[RPBE//rev-vdW-DF2] CH3CCHC* → CH2CCHC* + H* on Ru(10-11) (remark: not checked against measurements): reaction energy with each species adsorbed separately = -0.15 eV
[rev-vdW-DF2//r2SCAN+rVV10] clean Mo(110) surface, reaction [C2H5O]* + HfCl4 → Cl* + [C2H5O]HfCl3 at a full inhibitor layer of ethanol (bound by EtOH → C2H5O* + ½ H2; 5.9 per nm²), surface cell area 1.54 nm² (remark: not checked against measurements): reaction energy with the products still adsorbed, referenced to the separated reactants = -1.22 eV